Calculations on a sodium atom occupying a tantalum lattice site in TiTaN2 (I4_1/amd, no. 141) (alloy with an ordered atomic arrangement) with optB86b-vdW on r2SCAN geometries (remark: not checked against measurements) yield a solution energy (against bulk Na and bulk Ta) of 0.71 eV.

Calculations on an O atom (bonded to O and Ga of the surface; accepting an H bond from O) of reacted atomic O (turned into HO2 (with OH from the slab, on Ga)) on hydroxylated (010) surface of β-Ga2O3 with OH densities of 5.8 nm⁻² (terminal) and 5.8 nm⁻² (bridging) (surface concentration Γ = 0.73 nm⁻²) with r2SCAN ΔSCF on r2SCAN+rVV10 geometries (remark: its lab check passed, but had no case like this; other products may be lower; less sure, as electrons probably drifted into a level that the hole pulls down) yield a core-level O 1s binding energy (from the vacuum level of the adsorbate-free surface, calibrated to one measured line) of 537.42 eV, a core-level O 1s binding-energy shift (relative to the substrate's own line) of 1.68 eV and a final-state (screening) part of the O 1s shift (relative to the substrate's own line) of 0.63 eV.

With HSE06, we obtain for In on Ga's site next to Li on Ga's site in wurtzite GaN (P63mc) (charge -1, spin 1/2, about Cs symmetry, nucleus: N with 4 Ga at 1.95 to 1.96 Å, 2.98 Å from the atom with the most spin, mean of 2 alike) an isotropic ¹⁴N hyperfine coupling a of 4.14 MHz, an axial ¹⁴N hyperfine coupling b (A∥ = a + 2b) of 2.52 MHz, a quadrupole coupling eQVzz/h of ¹⁴N of 0.22 MHz, a field-gradient asymmetry η of 0.42, a net spin on the atom (in its Voronoi cell) of 0.044 electrons and a net s spin on the atom (in its PAW sphere) of 0.002 electrons.

Calculations on a Ge dangling bond (backed by three Ge) near the interface of GeO2 on Ge(001) (0.9 Å into the Ge from interface 1, total charge 0, reaction: Ge-F + H2O → Ge-OH + HF) with r2SCAN+rVV10 (remark: one path at one site in one model; not checked against measurements) yield a reaction energy (final less initial state) of 0.24 eV.

Calculations on CeO2 (110) (Fm-3m, no. 225) (CaF2 prototype, stepped 15.4 Å slab in a 3.85 Å × 10.88 Å cell, O atom 1.89 Å below the topmost atom) with r2SCAN (remark: may depend on the slab's thickness) yield a Bader charge of -1.17 e and a shortest O-Ce distance of 2.187 Å.

With HSE06 on r2SCAN geometries, we obtain for an extra Fe atom in hydrogenated amorphous silicon carbonitride (SiCN:H) with 39% H (mean over cells' lowest sites) (remark: not checked against measurements; the glass is a bond-switching model; charge or spin leaves the guest in some cells; an electronic state is unsure; this method may prefer other sites; inside a band) a transition level above valence band (+3/+2) of -1.07 eV.

With DLPNO-CCSD(T)/CBS//B3LYP-D4 plus ωB97M-V/SMD solvation, we obtain for the aqueous cleavage of the Si-B bond of Si(OH)3-BH3⁻ (a cluster model of boron-doped silicon) by F⁻ (3 additional explicit water molecules, 1 M etchant, direct pathway without an adduct, not the lowest path found) (remark: this method missed its lab check; continuum solvation is poor at so high a charge) a Gibbs energy barrier at 25 °C (largest rise from the reactants or any minimum reached first) of 157.3 kJ/mol.

With r2SCAN+rVV10, we obtain for the band of the Si-C stretch of CH3 bonded to Si (the lower in wavenumber of 2 such; one mode per cell) at the reacting site after the step N-H* + SiMe2(NMe2)2 → N-SiMe(NMe2)2* + CH4 on (0001) face of beta-Si3N4 carrying 6.0 NH2 sites and 6.0 NH sites per nm² (cell area 1.5 nm²) (remark: the product may have lower forms) a mean length of the stretching bonds of 1.871 Å, a Cartesian force constant between the bond's two atoms (along the bond) of 14.3 eV/Å² and a share of the named motion in the band of 29 %.

With HSE06, we obtain for a defect pair of a nitrogen atom occupying an oxygen lattice site and a nitrogen atom occupying an oxygen lattice site in c-In2O3 (charge +2, spin 1, about C2 symmetry, nucleus: O with 4 In at 2.16 to 2.23 Å, 2.83 Å from the atom with the most spin, mean of 2 alike) a principal ¹⁷O hyperfine value (smallest in size) of -4.25 MHz, a principal ¹⁷O hyperfine value (middle in size) of -5.62 MHz, a principal ¹⁷O hyperfine value (largest in size) of -9.47 MHz and a core-polarization part of the isotropic ¹⁷O hyperfine coupling of 1.62 MHz.

With HISS, we obtain for F on C's site next to a vacancy of C in 4H-SiC (P63mc) (on the hexagonal site of C and the quasi-cubic site of C, net spin 1 μB at charge +2 and 0 μB at charge +1, in a metastable form at charge +2) (remark: it has rearranged away from the named sites; this method missed its lab check) a transition level above valence band (+2/+1) of 1.02 eV and a transition level below conduction band (+2/+1) of 2.67 eV.

With r2SCAN ΔSCF on r2SCAN+rVV10 geometries, we obtain for a C atom (in C12H9Co2O6; bonded to O and Co, and to 3 Ru of the surface; one of 2 alike) of reacted dicobalt hexacarbonyl tert-butylacetylene (split into C12H9Co2O6 (on O and Ru) and H (on Ru)) on Ru(0001)-(2×2) with 0.25 ML of O in hcp sites (surface concentration Γ = 0.57 nm⁻²) (remark: its lab check passed, but had no case like this; other products may be lower) a core-level C 1s binding energy (from the Fermi level, calibrated to one measured line) of 285.31 eV.

With HSE06, we obtain for interstitial H near the interfaces of the Si(001)/SiO2/Hf0.5Zr0.5O2 stack (2.1 Å into amorphous SiO2 from interface 2, the first SiO2/Hf0.5Zr0.5O2 interface, bonded to 1 O at charge +1 and to 1 Hf at charge -1) (remark: one site in one model) a net spin moment (charge state +1) of 0.00 μB, a length of the H atom's shortest bond, to O (charge state +1) of 0.981 Å and an intrinsic atomic orbital (IAO) charge of the H atom (charge state +1) of 0.39 e.